crystal, case, theory, remark, energy of the doublet relative to the quartet [kJ/mol]
gaseous Co(Me-amd)2, "Me-amd: N,N'-dimethylacetamidinato", ωB97M-V//PBE0-D3(BJ), a ground state's spin is unsure, 27.8
gaseous ReI4, -, r2SCAN-D4//PBE0-D3(BJ), a ground state's spin is unsure, 16.0